{"compound": "CuMg₃₀TiO₃₂", "space_group": "P4/mmm", "method": "r2SCAN+U", "magnetic moment per atom [μB/atom]": 0.02}
{"compound": "TiNbAs", "space_group": "Pmmn", "method": "DFT (r2SCAN)", "n(As 4p) per atom summed over filled states": 3.8, "occupied As 4p band center relative to the Fermi level [eV]": -4.44}
{"compound": "GeNTe", "space_group": "C2/m", "method": "r2SCAN+rVV10", "hole mass along the b-axis [m_e]": 0.045, "effective hole mass parallel to a [m_e]": 0.046, "hole effective mass perpendicular to the ab plane [m_e]": 7.2}
{"compound": "Ba₂InAlTe₅", "space_group": "Cmc2₁", "method": "r2SCAN+rVV10", "average Bader volume of Ba [Å3]": 28.5, "average Bader volume of In [Å3]": 21.5, "average Bader volume of Al [Å3]": 8.7, "average Bader volume of Te [Å3]": 45.9}
{"compound": "Sc2Se3", "space_group": "P21/m", "method": "r2SCAN+rVV10", "n(Sc 3d) per atom summed over filled states": 1.6, "n(Se 4p) per atom summed over filled states": 4.7, "centroid of the occupied Se 4p PDOS (E_VBM = 0) [eV]": -2.22}
{"compound": "C₁₈H₂₂CuN₄O₆", "space_group": "P1̄", "method": "r2SCAN+rVV10", "electron effective mass at 17° from c* [m_e]": 45}
{"compound": "Ni₄ZnAl₃", "space_group": "P4/mmm", "method": "DFT (r2SCAN)", "electric field gradient V_zz at Zn [×10²¹ V/m²]": -0.24, "EFG asymmetry parameter η at the Zn site": 0.00, "size of the Zn NMR quadrupolar coupling C_Q [MHz]": 0.703, "position of the highest-frequency peak in the zinc NQR spectrum [MHz]": 0.211}
{"compound": "Fe₄Ni₅Pt", "space_group": "C2/m", "method": "DFT (r2SCAN)", "ρλ along the worst axis [×10⁻¹⁶ Ω m²]": 13.0, "degree of transport spin polarisation [%]": 74}